DFT results

formula	symmetry	system	method	remark	maximum zone-center phonon frequency (no LO-TO splitting) [1/cm]
Mg2 O3 Zn1	P-3m1, #164	under biaxial strain of +0.5% in the (11-20) plane	DFT (PBEsol)	without LO-TO splitting	610
ordered Sn<sub>0.5</sub>Ge<sub>1.5</sub>SiN<sub>4</sub>	Pm, #6	-	MACE-MPA-0 (machine-learned potential)	without LO-TO splitting	896